Simulation summary

When Ag2NiAlTe4 in C2 is calculated with DFT-LDA, the calculated VBM–CBM gap is 0.0 eV.

When Cu3AgCd2Ge2Se4Te4 in P1 is calculated with HSE06 hybrid DFT, the calculated VBM–CBM gap is 0.8 eV.

We ran HSE06 hybrid DFT on a (10-10)-oriented pentacopper silicide surface in P-62m (3.8 Å slab) and found that its calculated VBM–CBM gap is 0.0 eV.

When Sr2MgSn in Fm-3m is calculated with HSE06 hybrid DFT, the calculated VBM–CBM gap is 0.0 eV.